DFT results

When adsorbed CH3CH(CH3)CH2CH(CH3)CH3 on Ru(0001) is calculated with detailed balance with unit sticking on optB88-vdW//rev-vdW-DF2 (remark: the same calculation in rev-vdW-DF2 missed its lab check on binding energies), the lg(k_des/s⁻¹) at T = 200 °C is 6.8, the lg(k_des/s⁻¹) at T = 300 °C is 8.5 and the lg(k_des/s⁻¹) at T = 400 °C is 9.6.
When TiF3 adsorbed on Al-terminated Al3Ti(110) is calculated with detailed balance with unit sticking on rev-vdW-DF2 (remark: this method missed its lab check on binding energies), the lg(k_des/s⁻¹) at T = 200 °C is -7.6, the lg(k_des/s⁻¹) at T = 300 °C is -3.1 and the lg(k_des/s⁻¹) at T = 400 °C is 0.0.
When MoOBr2 on (110)-oriented tetragonal MoSi2 with a mixed Mo/Si terminating layer is calculated with detailed balance with unit sticking on r2SCAN+rVV10//rev-vdW-DF2 (remark: the same calculation in rev-vdW-DF2 missed its lab check on binding energies), the lg(k_des/s⁻¹) at T = 200 °C is -31.5, the lg(k_des/s⁻¹) at T = 300 °C is -22.6 and the lg(k_des/s⁻¹) at T = 400 °C is -16.4.
We ran detailed balance with unit sticking on r2SCAN+rVV10//rev-vdW-DF2 on Ni(CO)4 adsorbate on Ni-terminated δ-Ni2Si(100) (lattice axes b < a < c) (remark: the same calculation in rev-vdW-DF2 missed its lab check on binding energies; some starts fell apart, so it may be short-lived) and found that its lg(k_des/s⁻¹) at T = 200 °C is -6.0, its lg(k_des/s⁻¹) at T = 300 °C is -2.0 and its lg(k_des/s⁻¹) at T = 400 °C is 0.7.
We ran detailed balance with unit sticking on RPBE//rev-vdW-DF2 on adsorbed Ir(CH2CHCH2)3 on Ir(211) (remark: the same calculation in rev-vdW-DF2 missed its lab check on binding energies) and found that its lg(k_des/s⁻¹) at T = 200 °C is -11.6, its lg(k_des/s⁻¹) at T = 300 °C is -6.2 and its lg(k_des/s⁻¹) at T = 400 °C is -2.5.
We ran detailed balance with unit sticking on r2SCAN+rVV10//rev-vdW-DF2 on SiH3I adsorbed on the Si/Ti-terminated Ti5Si3(0001) surface (remark: the same calculation in rev-vdW-DF2 missed its lab check on binding energies; run without spin, with rev-vdW-DF2's change with spin added; the program warned about an electronic state; an adsorbate has partly split) and found that its lg(k_des/s⁻¹) at T = 200 °C is -14.6, its lg(k_des/s⁻¹) at T = 300 °C is -9.1 and its lg(k_des/s⁻¹) at T = 400 °C is -5.3.
When CH3CH2CH2N(CH3)CH3 adsorbed on Al-terminated θ-CuAl2(001) is calculated with detailed balance with unit sticking on r2SCAN+rVV10//rev-vdW-DF2 (remark: the same calculation in rev-vdW-DF2 missed its lab check on binding energies), the lg(k_des/s⁻¹) at T = 200 °C is 6.8, the lg(k_des/s⁻¹) at T = 300 °C is 8.7 and the lg(k_des/s⁻¹) at T = 400 °C is 9.9.
When PH3 adsorbed on the Co/Si-terminated CoSi(100) surface is calculated with detailed balance with unit sticking on rev-vdW-DF2 (remark: this method missed its lab check on binding energies), the lg(k_des/s⁻¹) at T = 200 °C is -0.6, the lg(k_des/s⁻¹) at T = 300 °C is 2.2 and the lg(k_des/s⁻¹) at T = 400 °C is 4.2.
When Al(C2H5)2(EtCp) adsorbed on Al-terminated RuAl(100) is calculated with detailed balance with unit sticking on rev-vdW-DF2 (remark: this method missed its lab check on binding energies), the lg(k_des/s⁻¹) at T = 200 °C is 1.2, the lg(k_des/s⁻¹) at T = 300 °C is 4.5 and the lg(k_des/s⁻¹) at T = 400 °C is 6.8.
When ScBr3 on a ScSi(010) surface terminated by both Sc and Si atoms (indexed with c < a < b) is calculated with detailed balance with unit sticking on rev-vdW-DF2 (remark: this method missed its lab check on binding energies; the program warned about an electronic state), the lg(k_des/s⁻¹) at T = 200 °C is -24.6, the lg(k_des/s⁻¹) at T = 300 °C is -17.3 and the lg(k_des/s⁻¹) at T = 400 °C is -12.2.
When SiF3I adsorbed on Si-terminated TaSi2(10-12) is calculated with detailed balance with unit sticking on optB88-vdW//rev-vdW-DF2 (remark: the same calculation in rev-vdW-DF2 missed its lab check on binding energies), the lg(k_des/s⁻¹) at T = 200 °C is 12.2, the lg(k_des/s⁻¹) at T = 300 °C is 12.8 and the lg(k_des/s⁻¹) at T = 400 °C is 13.2.
We ran detailed balance with unit sticking on rev-vdW-DF2 on SiCl4/C49-TiSi2(021) (Si-terminated, a < c < b) (remark: this method missed its lab check on binding energies) and found that its lg(k_des/s⁻¹) at T = 200 °C is 12.6, its lg(k_des/s⁻¹) at T = 300 °C is 13.0 and its lg(k_des/s⁻¹) at T = 400 °C is 13.3.